DFT results

MACE-MPA-0 (machine-learned potential) predicts that MoNiB2 in P2_1/m, #11 has a bulk modulus of 311 GPa.

rVV10 predicts that a sheet of Te2As2S in R-3m (2 layers) has a cleavage energy of 0.44 J/m2.